Calculated properties

## fluorinated α-Al2O3(1-102) (8.2 terminal + 8.2 bridging F nm⁻²), recoil ejection of AlF3 from the surface, 9.952 eV recoil along the outward surface normal applied to AlF3 as a unit, bridging ligands included, 3 Al-O and 4 F-Al surface bonds, Al 1.57 Å beneath the topmost atom, 1.22 nm² supercell, T = 0 K, single MD trajectory
r2SCAN molecular dynamics results
remark: may be off, as the trajectory didn't conserve energy well
largest displacement of any substrate atom when the AlF3 fragment breaks free of the surface: 1.47 angstrom

## an extra Co atom in amorphous LaAlO3, charge -1, mean over cells' lowest sites
r²SCAN results
remark: a learned potential made the glass
Bader charge on the Co atom: -0.32 e
total spin moment of the cell: 0.0 Bohr magnetons

## amorphous Ga-Zn-O with Ga:Zn = 1:1, Ga atom (bonded to 4 O at 1.83 to 1.88 Å) (the higher in coupling of 2 such), pristine structure from quench run 3
HSE06 on r2SCAN geometries results
remark: such values missed their lab check; a learned potential made the glass
⁷¹Ga quadrupolar coupling constant C_Q: 12.6 MHz

## zinc-blende indium phosphide (F-43m), K-on-In substitution (K_In), charge state -2, off-center K, free-carrier scattering neglected, defect concentration 1×10²⁰ cm⁻³
r2SCAN + T-matrix and Boltzmann transport results
remark: this method missed its lab check on dopants that give free carriers; the defect's scattering is probably a little low
relative decrease in lattice thermal conductivity κL at 300 K: 75 %
excess thermal resistivity at 300 K: 47 m K/kW

## 4H-silicon carbide, pair made of a F-on-C substitution and a vanadium-on-Si substitution, 4H polytype, charge +2, spin 1, on the hexagonal site of C and the quasi-cubic site of Si, about C1 symmetry, nucleus: V with 3 C at 1.99 to 2.03 Å and 1 F at 2.06 Å, part of the defect and with the most spin
HSE06 results
remark: not checked against measurements
CQ(⁵¹V): -5.97 MHz
asymmetry parameter η: 0.24

## HI adsorbed on the Si-terminated Mo3Si(110) surface pre-covered by 5.9 I nm⁻², surface cell area 1.35 nm²
rev-vdW-DF2 results
Bader charge on the adsorbate (net): -0.03 e
adsorption-induced work function change: 0.14 eV
highest unscaled harmonic adsorbate frequency ω_max: 2047 cm^-1

## reaction Co(iPr-dad)2* → Co(CH3CH(CH3)NCHCNCH(CH3)CH3)(iPr-dad)* + H* on Co/Si-terminated CoSi2(110), iPr-dad: 1,4-diisopropyl-1,4-diazabutadiene
r2SCAN+rVV10//rev-vdW-DF2 results
remark: this method puts whole depositions too far uphill
ΔE of reaction with adsorbates at infinite separation: -2.13 eV

## O vacancy capturing one H in amorphous In-Nb-O (In:Nb = 5:1), mean over sites, Fermi level at the conduction band minimum, against ½O2 and ½H2
DD-PBE0 results
remark: a learned potential made the glass; not checked against measurements; single trapped electrons weren't searched, and may be lower in hybrids
formation energy at charge +1: 3.33 eV

## Si substituting for Al at the coincidence interface of NiAl(110) with N-terminated wurtzite AlN(000-1), area per solute 0.93 nm², supercell with 8:11 surface cells, rotation angle 12.4°, in-plane strains in AlN of 3.7% and -2.7%
r²SCAN results
remark: not checked against measurements; an idealized interface, with no sites tried inside the AlN; the conductor would break within itself first
free-surface segregation energy from a substitutional site in bulk NiAl (negative if bound), solute on the NiAl fracture surface: -0.48 eV

## GaAl3P4 (P-43m), interstitial Au, an ordered alloy
DD-RSH-CAM results
remark: a lower state may be missing; a further charge may be stable; this method missed its lab check
most positive thermodynamically stable charge state: 1 e
lower end of the stable charge-state range: -1 e

## oxygen vacancy with F added, close to the interface between Al2O3 and In-terminated InAs(001), 0.4 Å into the amorphous Al2O3 from interface 1, the upper cation-terminated (001) face of InAs against Al2O3
r²SCAN results
remark: one site in one model; one charge is only metastable; includes a wider rearrangement of the stack; the same calculation in HSE06 missed its lab check
Fermi level position above the InAs VBM where the stable charge state changes between +1 and -1: 1.01 eV

## amorphous Ga-Zn-O with Ga:Zn = 1:5, Zn atom (bonded to 4 O; 2.97 Å from the defect) at interstitial H (charge -1; as a hydroxyl; nearest metals Zn at 2.3 Å, Zn at 2.3 Å, Ga at 2.4 Å, Zn at 2.4 Å and Zn at 2.6 Å)
HSE06 on r2SCAN geometries results
remark: such values missed their lab check; a learned potential made the glass; it may ionize in a larger cell; metals trap two of the electrons, and in HSE06 such forms are almost never as stable as charge +1
nuclear quadrupole coupling constant C_Q of ⁶⁷Zn: -18.7 MHz

## cubic nickel monoaluminide (Pm-3m), one extra Al atom, on a Ni site, having kicked out the Ni atom
PBEsol + dilute-defect thermodynamics results
remark: not checked against measurements; a host atom left its site as it relaxed; may not be converged with the cell's size; may depend on the cell's size
low-T effective defect formation energy, E_f^eff, for the on-stoichiometry crystal: 5.67 eV

## HCO adsorbed on Rh(111) precovered with 2.5 Me-amd per nm², 1.57 nm² cell, Me-amd: N,N'-dimethylacetamidinate
rev-vdW-DF2 results
Bader charge on the adsorbate (net): -0.48 e
adsorption-induced work function change: 0.05 eV
highest unscaled harmonic adsorbate frequency ω_max: 2797 cm^-1

## Y- and F-doped o-Hf0.5Zr0.5O2 (Pca2₁), Y on 3.12% of cation sites and F on 1.56% of anion sites, 0 GPa, Zr16Hf15YO63F quasirandom supercell, single configuration
r2SCAN+rVV10 results
remark: not checked against measurements
tr(ε∞)/3: 4.84

## hexagonal lanthanum oxide, Co-on-La substitution (Co_La), net spin moment: 5 μB for charge +1, 4 μB for charge 0
r²SCAN results
remark: such values missed their lab check
Franck–Condon relaxation energy in charge state +1 after a vertical transition from charge state 0: 0.87 eV
Huang–Rhys factor S for relaxation in charge state +1 from the geometry of charge state 0: 23
effective mode energy in charge state +1, one-dimensional +1/0 configuration coordinate: 31 meV
Franck–Condon relaxation energy in charge state 0 after a vertical transition from charge state +1: 0.95 eV
Huang–Rhys factor S for relaxation in charge state 0 from the geometry of charge state +1: 26
effective mode energy in charge state 0, one-dimensional +1/0 configuration coordinate: 30 meV

## amorphous In-Ga-O with In:Ga = 1:5, O atom (bonded to 1 In and 2 Ga; 3.19 Å from the defect) at an O vacancy holding one H (charge -1; as H on metal; the missing O was bonded to 1 In and 2 Ga; nearest metals Ga at 1.4 Å, Ga at 1.6 Å, In at 2.4 Å, Ga at 2.8 Å and Ga at 3.4 Å)
LAK on r2SCAN geometries results
remark: such values missed their lab check; a learned potential made the glass; metals trap two of the electrons, and in HSE06 such forms are almost never as stable as charge +1
¹⁷O quadrupole coupling C_Q (eQV_zz/h): 5.39 MHz

## gas-phase ligand exchange Ru(CH3)Cp(CO)2 + SiH3N(CH3)2 → Ru(N(CH3)2)Cp(CO)2 + SiH3CH3
r2SCAN-D4//ωB97X-D3(BJ) results
remark: not checked against measurements
activation enthalpy at 298 K relative to the separated reactants on the singlet surface: 228.4 kJ mol⁻¹

## amorphous Ga-Zn-O with Ga:Zn = 5:1, O atom (bonded to 1 Ga and 2 Zn; 3.95 Å from the defect) at an O vacancy holding two H (charge 0; as two H on metals; the missing O was bonded to 3 Ga; nearest metals Ga at 1.7 Å, Ga at 1.9 Å, Ga at 2.3 Å, Ga at 3.3 Å and Ga at 3.4 Å)
r²SCAN results
remark: such values missed their lab check; a learned potential made the glass
¹⁷O quadrupole coupling C_Q (eQV_zz/h): 5.49 MHz
electric field gradient asymmetry parameter: 0.26

## Ag segregated to a substitutional site at the Σ5 (210)[001] STGB in fcc Cu, 0 K tensile test normal to the grain boundary with no lateral cell relaxation, one Ag atom for every 0.14 nm² of boundary, 30-site bicrystal model measuring 3.6 Å in its narrowest direction with a boundary every 12 Å
r²SCAN results
remark: not checked against measurements
ideal tensile strength change Δσ_max/σ_max(clean GB): -18.3 %

## a shorted capacitor of tetragonal (P4mm) PbZr0.5Ti0.5O3 (001) between Rh-ended RhAl(001) electrodes, 16 cation planes thick, ending in (Zr,Ti)O2 below and PbO above, ordered alloy, CsCl-type RhAl strained to fit the film, abrupt single-domain model
RPBE on r2SCAN+rVV10 geometries results
remark: not checked against measurements; the electrode is strained by up to 5.2%; a band edge is near the Fermi level in r2SCAN+rVV10, so carriers may spill into the film
ΦBn(P↑) − ΦBn(P↓), averaged over both interfaces: 0.44 eV

## monoclinic HfO2 (P21/c), Nb on Hf's site, in its lowest form at each charge
HSE06 results
remark: not checked against measurements
minimum principal component of the elastic dipole tensor, charge state +1, Fermi level at the valence band maximum (positive for expansion): -8.3 eV
middle of the three eigenvalues of the elastic dipole P, charge state q = +1, Fermi level pinned at the VBM, P > 0 for expansion: -4.5 eV
P1 in the +1 charge state for EF = Ev (elastic dipole principal values ordered P1 ≥ P2 ≥ P3, positive for dilatation of the crystal): -2.1 eV

## α-quartz SiO2 (P3221), C on Si's site next to a vacancy of O, net spin 1 μB at charge +1 and 0 μB at charge 0, in a metastable form at charge 0
DD-r2SCAN results
remark: one charge is never the lowest (negative U); such values missed their lab check
vertical transition energy for radiative electron capture, initial charge state +1: 2.29 eV
vertical absorption energy for exciting an electron from the defect at charge 0 to the conduction band: 9.33 eV
vertical photoluminescence energy for hole capture at charge 0: 1.25 eV
E_opt (vertical), hole photoionization to the valence band from charge +1: 8.29 eV

## cubic niobium carbide (Fm-3m), fully relaxed (110)[1-10] shear deformation
RPBE results
remark: not checked against measurements; in r2SCAN an instability sets in before the peak
critical engineering shear strain at the stress peak: 21 %

## amorphous In-Zn-O with In:Zn = 1:3, O atom (bonded to 1 In and 3 Zn; 3.39 Å from the defect) at interstitial H (charge -1; as a hydroxyl; nearest metals Zn at 2.4 Å, Zn at 2.4 Å, Zn at 2.7 Å, Zn at 2.8 Å and Zn at 2.9 Å)
r²SCAN results
remark: such values missed their lab check; a learned potential made the glass; it may ionize in a larger cell; metals trap two of the electrons, and in HSE06 such forms are almost never as stable as charge +1; includes a lasting rearrangement of the glass
¹⁷O quadrupole coupling C_Q (eQV_zz/h): -2.15 MHz
electric field gradient asymmetry parameter: 0.89

## free sheet of graphene, etch step O2(g) → 2 O (each on 2 C) (O2 breaking its O-O bond), 1.30 nm² cell
rev-vdW-DF2//r2SCAN+rVV10 results
remark: not checked against measurements; a lower path may exist
intrinsic barrier from the adsorbed state: 3.07 eV
ΔETS (relative to the separated reactants): 2.96 eV
backward reaction barrier: 1.32 eV
overall barrier (largest rise from any state to a later one): 3.07 eV

## clean Si(001)-(2×1) surface, band of the wag of GeH2 bonded to Ge (mixed with the rock of GeH2 bonded to Ge; the lower in wavenumber of 2 such; one mode per cell) at the reacting site after the step Ge2H6(g) → Ge2H5* + H* (at the two atoms of one dimer (bare Si and bare Ge)), cell area 2.4 nm²
PBEsol results
remark: not checked against measurements; the product may have lower forms; rough, from few k-points
IR intensity per cell summed over both in-plane directions: 190 km/mol

## the product complex of the gas-phase protolysis Ir(cod)Cp + CH3OH → Ir(CH3O)(cod) + CpH, singlet; cod: 1,5-cyclooctadiene
ωB97X-D3(BJ) results
S − ΣS(free reactants) at 298 K, 1 bar: -172.1 J/(mol K)
total Hirshfeld charge of the reactant 1 fragment: 0.20 e

## self-trapped holes (a peroxide at charge +2) in amorphous In-Zn oxide (In:Zn = 5:1), mean over sites at the top of the valence band, Fermi level at the conduction band minimum, against the perfect film
HISS results
remark: a learned potential made the glass; not checked against measurements, and a related check on crystals missed
formation energy at charge +2: 2.71 eV

## dissociation of Co(CO)3(NO)* into Co(CO)2(NO)* and CO* on the Co/Si-terminated CoSi(100) surface precovered with 13.7 Si atoms per nm², surface cell area 1.17 nm²
optB88-vdW//rev-vdW-DF2 results
remark: the same calculation in rev-vdW-DF2 missed its lab check on clean surfaces' barriers
apparent activation energy relative to the gas-phase reactant: -1.35 eV

## one F atom on free-standing graphene with a six-atom hole (one ring) whose 6 rim atoms are replaced by O
RPBE-D3(0) on r2SCAN+rVV10 geometries results
remark: r2SCAN+rVV10 missed the one such barrier measured; an electronic state is unsure; partly strain, at r2SCAN+rVV10's lattice constant
energy barrier for passing through the sheet from the landing site: 1.44 eV
ETS for permeation (relative to the free atom): -0.83 eV
transition-state energy for passing through the sheet, relative to ½ F2: 0.15 eV
ΔETS (permeation, pristine-sheet adatom reference): 0.71 eV

## interstitial H atom near the interface of Al2O3 with In0.5Ga0.5As(110), 6.0 Å into the amorphous Al2O3 from interface 2, the lower (110) face of In0.5Ga0.5As against Al2O3, bonded to 1 O at charge +1, bonded to 2 Al at charge -1, Fermi level at the VBM of In0.5Ga0.5As, against H2 molecules
HISS results
remark: one site in one model; not checked against measurements
formation energy of the defect with charge q = +1: 0.00 eV